Simulation summary

In2NP in No. 156, As_N center (site 1 of 3), 1 in 9 by r2SCAN -> theoretical energy of the lowest unoccupied state relative to the highest occupied state 0.000 eV
Zr3Ta3Al2C4 in No. 156, Sn_Al center (next to 6 Al, 3 Ta and 3 Zr), 1 in 6 by r2SCAN -> density of states within about 0.4 eV of the Fermi energy 0.298 states/eV per atom
LaNb2O6 in C2/m by SevenNet-l3i5 (machine-learned potential) -> wavenumber of the lowest-lying optical phonon at the Brillouin zone centre (negative if imaginary) 75.49 cm-1
ZrAgAl in P31m, neutral Ag vacancy (next to 6 Al and 3 Zr), 27-atom cell, from the pure elements by r2SCAN+SOC (remark: doubtful: it includes the strain energy of another functional's geometry) -> ΔEf 0.98 eV
ordered InSe0.75S0.25 in No. 186, Bi_Se center (site 3 of 3), 1 in 18 by r2SCAN+D3(BJ) -> theoretical maximum gap around the Fermi energy 0.578 eV, theoretical energy of the lowest unoccupied state relative to the highest occupied state 0.000 eV
Pb7Se6Te in C2/m, (001) surface, 9.6 Å film by r2SCAN+SOC -> theoretical band gap Eg 0.70 eV
GeSb2Te4 in R3m, Ru substituting for Sb (site 2 of 2), 1 in 8 by SCAN (remark: doubtful) -> total magnetization of the cell 0.333 Bohr magnetons, maximum spin magnetic moment on a single atom 0.046 Bohr magnetons
Sr2GaSbP (100) surface in No. 11, 7.0 Å film by mBEEF -> electron work function 2.97 eV
Zr2TiGeO8 in No. 1, neutral V_Zr center (site 1 of 2), 36-atom cell by HISS -> theoretical maximum gap around the Fermi energy 3.509 eV, theoretical energy of the lowest unoccupied state relative to the highest occupied state 3.509 eV, total magnetization of the cell 4 Bohr magnetons, maximum spin magnetic moment on a single atom 1.200 Bohr magnetons
Hf5Sn4 in No. 193, neutral V_Hf center (7-fold site), 36-atom cell, Hf-rich by OFR2 (remark: doubtful: it includes the strain energy of another functional's geometry) -> ΔEf 1.90 eV
Ba3ZnN2O (110) surface in No. 123, 14.4 Å film by r2SCAN+SOC -> conduction band minimum below the vacuum level 1.80 eV
HfCrFeAl in No. 216 by HSE06 (remark: doubtful) -> theoretical maximum gap around the Fermi energy 1.217 eV, theoretical energy of the lowest unoccupied state relative to the highest occupied state 1.217 eV, maximum spin magnetic moment on a single atom 3.672 Bohr magnetons
BaScP2O8 in P-3m1, Se substituting for P, 1 in 6 by HSE06 (remark: doubtful: it includes the strain energy of another functional's geometry) -> substitution energy E_sub 3.99 eV
Sn2Bi10Se9O12 in No. 8, far pair by r2SCAN+D3(BJ) -> theoretical maximum gap around the Fermi energy 0.758 eV, theoretical energy of the lowest unoccupied state relative to the highest occupied state 0.758 eV
FrNiBr3 in No. 194, neutral Fr_i center, 30-atom cell by r2SCAN -> largest host-atom relaxation distance 0.929 angstrom
MnIrCoSi in No. 44 by HSE12s -> mean atomic volume 12.8 Å³/atom
SrAuZnSi2 (100) surface in No. 119, 4.3 Å film by rev-vdW-DF2 (remark: doubtful: it includes the strain energy of another functional's geometry) -> surface energy σ 1.03 J/m^2
Ru6TaMo5Ni4 in No. 42 by MACE-MPA-0 (machine-learned potential) -> incompressibility 266 GPa
RhCo2Al3 (110) surface in No. 123, 8.2 Å film by PBEsol -> magnetization M 0.02 μ_B/atom
Mg3SSe2 in Immm, (010) surface, 10.7 Å film by HISS -> theoretical minimum direct band gap 3.816 eV
Ba2UCoO6 in No. 225, S_O center, 1 in 24 by r2SCAN -> total magnetization of the cell 12 Bohr magnetons, maximum spin magnetic moment on a single atom 2.518 Bohr magnetons
RuNbO4 in No. 109 by SevenNet-l3i5 (machine-learned potential) -> elastic stiffness c44 70.80 GPa, νH 0.351, aggregate compressional wave velocity VP 7.276 km s⁻¹, polycrystalline shear wave velocity 3.482 km s⁻¹, θD^el 514.4 K
ordered Ta1.5Nb0.5WRu in No. 25, neutral V_Ta center (site 2 of 3), 32-atom cell, from the pure elements by PBEsol -> ΔEf 4.12 eV
Au2CdSiSe4 in No. 31 by HSE06 -> mean atomic volume 26.6 Å³/atom